DFT results

amorphous In-Ga mixed oxide with a molar In-to-Ga ratio of 3:1, In atom (neighbours O at 2.12, 2.12, 2.14, 2.14 and 2.18 Å; nearest metal Ga at 3.27 Å; 2.84 Å from the defect) at interstitial H (charge +1; as a hydroxyl; nearest metals In at 2.4 Å, In at 2.6 Å, Ga at 2.8 Å, In at 2.8 Å and In at 3.0 Å); DFT-r2SCAN (remark: not checked against measurements; a learned potential made the glass; includes a lasting rearrangement of the glass; without the cell's charged background, about 0.2 eV higher per unit of positive charge; with the core hole its sign may differ); In 1s binding energy shift in the initial-state approximation, relative to the In mean in the pristine film: -0.02 eV; initial-state In 1s core-level shift (CLS) from the same atom's binding energy in the pristine structure: 0.39 eV